Simulation summary

With r2SCAN with HSE06 band edges, we obtain for HgGa4P4Se (space group R3m) a p-type Fermi-level pinning energy relative to the valence band maximum of 0.53 eV and an n-type doping limit below the CBM of 0.64 eV.
With r²SCAN, we obtain for the (101) surface of Sc4GeSe3 (space group I4/mmm) (ending in ScSe over ScSe and ScGe) a workfunction of 2.9 eV.